Computed values

1. cubic Sc2O3, nearest-neighbor V(Sc)–Hf(Sc) pair, in the lowest-energy configuration along its migration path: HSE06 (remark: not checked against measurements) charge-state -2 relaxation volume, Fermi level pinned to the valence band edge 8.8 Å^3, relaxation volume (charge state -2, electron reservoir at the CBM) 6.2 Å^3
2. β-Ga2O3 (C2/m), nearest-neighbor Mg(Ga)–Be(Ga) pair, minimum-energy configuration at every charge state: HSE06 (remark: not checked against measurements) charge-state -1 relaxation volume, Fermi level pinned to the valence band edge -3.0 Å^3, relaxation volume (charge state -1, electron reservoir at the CBM) -10.4 Å^3
3. monoclinic HfO2 (P21/c), Ba on Hf's site next to S on O's site, in its lowest form at each charge: r2SCAN (remark: not checked against measurements) relaxation volume in charge state 0 20.4 Å^3, strain derivative of the formation energy in charge state 0 under tensile biaxial strain in the (001) plane -477 meV/%, ∂E_form/∂ε for [100] uniaxial loading with free lateral relaxation, tensile strain positive, charge 0 -160 meV/%
4. diamond cubic Si (Fd-3m), Sb on Si's site next to Te on Si's site, in its lowest form at each charge: DD-r2SCAN (remark: the pair may not be bound) charge-state +2 relaxation volume, Fermi level pinned to the valence band edge 25.7 Å^3, relaxation volume (charge state +2, electron reservoir at the CBM) 20.2 Å^3, slope of defect formation energy vs. (001) biaxial tensile strain, charge state +2, Fermi level at VBM -201 meV/%, lowest slope of formation energy vs. tensile strain among defect orientations, uniaxial stress along [110], charge +2, Fermi level at the valence band maximum -111 meV/%, max. dE_f/dε over orientations (uniaxial stress ∥ [110], tensile ε > 0, q = +2, EF = E_VBM) -77 meV/%
5. 4H-SiC (P6_3mc), nearest-neighbor P(Si)–Al(Si) pair, minimum-energy configuration at every charge state: DD-r2SCAN (remark: not checked against measurements) relaxation volume in charge state 0 0.9 Å^3, strain derivative of the formation energy in charge state 0 under tensile biaxial strain in the (001) plane -32 meV/%, strain derivative of the defect formation energy for uniaxial stress along [100] (tensile strain positive), charge state 0, minimum over defect orientations -20 meV/%, highest slope of formation energy vs. tensile strain among defect orientations, uniaxial stress along [100], charge 0 -9 meV/%
6. rock-salt ZrN, nearest-neighbor V(Zr)–Pt(Zr) pair, in the lowest-energy configuration along its migration path: RPBE (remark: not checked against measurements) relaxation volume 3.5 Å^3
7. α-Al2O3 (R-3c), Ga on Al's site next to a vacancy of O, in its lowest form at each charge: r2SCAN (remark: not checked against measurements) relaxation volume in charge state 0 1.3 Å^3, strain derivative of the formation energy in charge state 0 under tensile biaxial strain in the (001) plane -23 meV/%, strain derivative of the defect formation energy for uniaxial stress along [100] (tensile strain positive), charge state 0, minimum over defect orientations -53 meV/%, highest slope of formation energy vs. tensile strain among defect orientations, uniaxial stress along [100], charge 0 32 meV/%
8. rutile GeO2, Cr(Ge), minimum-energy configuration at every charge state: r2SCAN (remark: not checked against measurements) relaxation volume in charge state 0 0.4 Å^3
9. zinc-blende GaP (F-43m), Zn(i), in the lowest-energy configuration along its migration path: r2SCAN (remark: not checked against measurements) charge-state +2 relaxation volume, Fermi level pinned to the valence band edge 17.0 Å^3, relaxation volume (charge state +2, electron reservoir at the CBM) 10.9 Å^3
10. diamond (C), nearest-neighbor C(i)–Mg(C) pair, minimum-energy configuration at every charge state: HSE06 charge-state -1 relaxation volume, Fermi level pinned to the valence band edge 19.2 Å^3, relaxation volume (charge state -1, electron reservoir at the CBM) 18.3 Å^3, min. slope of formation energy vs. (001) biaxial tensile strain across orientational variants of the defect, q = -1, EF = VBM -1194 meV/%, maximum dE_f/dε over defect orientations for biaxial tensile strain in the (001) plane, q = -1, EF at the VBM -588 meV/%, lowest slope of formation energy vs. tensile strain among defect orientations, uniaxial stress along [110], charge -1, Fermi level at the valence band maximum -649 meV/%, max. dE_f/dε over orientations (uniaxial stress ∥ [110], tensile ε > 0, q = -1, EF = E_VBM) -232 meV/%
11. Al3Ni (Pnma), rearranged defect that replaces one Al with O: r2SCAN Ω_rel (supercell size: 192 sites) -5.2 Å^3, nearest defect atom–Al distance 1.83 angstrom, Q_Bader(O), defect atom -1.88 e
12. zinc-blende GaAs (F-43m), interstitial Si, in the lowest form on its migration path: r2SCAN (remark: a rival form or path lies close; this method missed its lab check) relaxation volume in charge state 0 27.2 Å^3
13. rutile SnO2 (P42/mnm), Ga on Sn's site next to Ta on Sn's site, in its lowest form at each charge: HSE06 (remark: not checked against measurements) relaxation volume in charge state 0 -6.5 Å^3, strain derivative of the formation energy in charge state 0 under tensile biaxial strain in the (001) plane 72 meV/%, ∂E_form/∂ε for [100] uniaxial loading with free lateral relaxation, tensile strain positive, charge 0 15 meV/%
14. VN (P-6m2), F(i), ground-state configuration, F adjacent to 3 V and 6 N: r2SCAN (remark: rough, from a coarse k-mesh) relaxation volume 10.2 Å^3
15. α-BeO, He(i), in the lowest-energy configuration along its migration path: PBEsol (remark: not checked against measurements) relaxation volume in charge state 0 4.3 Å^3
16. VC (Fm-3m), F trapped at a vacancy of V, F next to 5 V and 10 C, host C displaced off the lattice sites: r2SCAN (remark: run without spin, though r2SCAN would give the crystal moments; rough, from a coarse k-mesh) relaxation volume 2.6 Å^3
17. fcc Ni, nearest-neighbor V(Ni)–Re(Ni) pair, in the lowest-energy configuration along its migration path: PBEsol (remark: a rival form or path lies close; the same calculation in RPBE missed its lab check) relaxation volume 0.2 Å^3
18. NbB2 (P6/mmm), H bound to the B vacancy, H at a site neighboring 1 B: r2SCAN (remark: the real crystal is probably full of vacancies, unlike this ideal one; rough, from a coarse k-mesh) relaxation volume -0.6 Å^3
19. zircon-type HfSiO4, nearest-neighbor V(O)–Al(Si) pair, minimum-energy configuration at every charge state: HSE06 (remark: not checked against measurements) relaxation volume in charge state 0 1.6 Å^3
20. monoclinic ZrO2 (P21/c), C on O's site next to Ga on Zr's site, in its lowest form at each charge: DD-r2SCAN (remark: not checked against measurements) charge-state +1 relaxation volume, Fermi level pinned to the valence band edge -0.6 Å^3, relaxation volume (charge state +1, electron reservoir at the CBM) -0.3 Å^3, slope of defect formation energy vs. (001) biaxial tensile strain, charge state +1, Fermi level at VBM -150 meV/%, linear coefficient of E_f(ε) for uniaxial stress in the [100] direction, ε > 0 in tension, charge state +1, εF at the VBM -87 meV/%
21. Ru2Al3 (I4/mmm), He(i), energetically preferred site, He with 2 neighboring Ru: r2SCAN (remark: rough, from a coarse k-mesh) relaxation volume 9.3 Å^3
22. MgO (Fm-3m), nearest-neighbor H(i)–Ti(Mg) pair, minimum-energy configuration at every charge state: DD-r2SCAN (remark: not checked against measurements) charge-state -1 relaxation volume, Fermi level pinned to the valence band edge 13.0 Å^3, relaxation volume (charge state -1, electron reservoir at the CBM) 2.7 Å^3
23. RhSi (Pnma), Cl trapped at a vacancy of Rh, Cl next to 4 Si and 1 Rh: r2SCAN (remark: rough, from a coarse k-mesh) relaxation volume 10.6 Å^3
24. zincite (ZnO), nearest-neighbor N(O)–Ag(Zn) pair, minimum-energy configuration at every charge state: HSE06 (remark: not checked against measurements) charge-state +2 relaxation volume, Fermi level pinned to the valence band edge 25.1 Å^3, relaxation volume (charge state +2, electron reservoir at the CBM) 30.3 Å^3, slope of defect formation energy vs. (001) biaxial tensile strain, charge state +2, Fermi level at VBM -315 meV/%, lowest slope of formation energy vs. tensile strain among defect orientations, uniaxial stress along [100], charge +2, Fermi level at the valence band maximum -94 meV/%, max. dE_f/dε over orientations (uniaxial stress ∥ [100], tensile ε > 0, q = +2, EF = E_VBM) -78 meV/%
25. face-centered cubic Ag, nearest-neighbor V(Ag)–Zn(Ag) pair, in the lowest-energy configuration along its migration path: PBEsol (remark: a rival form or path lies close; this method missed its lab check) relaxation volume -8.1 Å^3
26. HfZrO4 (Pc), nearest-neighbor N(O)–La(Hf) pair, ordered alloy, ground-state structure in each charge state: DD-r2SCAN (remark: not checked against measurements) relaxation volume in charge state 0 14.5 Å^3, strain derivative of the formation energy in charge state 0 under tensile biaxial strain in the (001) plane -196 meV/%, ∂E_form/∂ε for [100] uniaxial loading with free lateral relaxation, tensile strain positive, charge 0 -97 meV/%
27. Ge-I, S(Ge), minimum-energy configuration at every charge state: HSE06 relaxation volume in charge state 0 2.3 Å^3, strain derivative of the formation energy in charge state 0 under tensile biaxial strain in the (001) plane -14 meV/%, strain derivative of the defect formation energy for uniaxial stress along [110] (tensile strain positive), charge state 0, minimum over defect orientations -49 meV/%, highest slope of formation energy vs. tensile strain among defect orientations, uniaxial stress along [110], charge 0 36 meV/%
28. wurtzite GaN (P63mc), Mg on Ga's site next to P on N's site, in its lowest form at each charge: r2SCAN (remark: not checked against measurements) relaxation volume in charge state 0 16.2 Å^3, strain derivative of the formation energy in charge state 0 under tensile biaxial strain in the (001) plane -420 meV/%, ∂E_form/∂ε for [100] uniaxial loading with free lateral relaxation, tensile strain positive, charge 0 -142 meV/%
29. α-quartz SiO2 (P3_221), nearest-neighbor O(i)–Ge(Si) pair, minimum-energy configuration at every charge state: DD-r2SCAN (remark: not checked against measurements) relaxation volume in charge state 0 18.0 Å^3, strain derivative of the formation energy in charge state 0 under tensile biaxial strain in the (001) plane -44 meV/%, strain derivative of the defect formation energy for uniaxial stress along [100] (tensile strain positive), charge state 0, minimum over defect orientations -23 meV/%, highest slope of formation energy vs. tensile strain among defect orientations, uniaxial stress along [100], charge 0 -15 meV/%
30. Ti2AlC (P6_3/mmc), P diffusing interstitially, top of the in-plane migration barrier, (001) plane, P in a 3Al+2Ti environment, host Al off-lattice: r2SCAN (remark: rough, from a coarse k-mesh) relaxation volume 3.5 Å^3
31. Os (P63/mmc), interstitial F, most stable site, F next to 4 Os: r2SCAN (remark: rough, from a coarse k-mesh) relaxation volume 13.2 Å^3
32. zircon-type ZrSiO4, nearest-neighbor H(i)–La(Zr) pair, minimum-energy configuration at every charge state: DD-r2SCAN (remark: not checked against measurements) charge-state +2 relaxation volume, Fermi level pinned to the valence band edge 19.9 Å^3, relaxation volume (charge state +2, electron reservoir at the CBM) 28.5 Å^3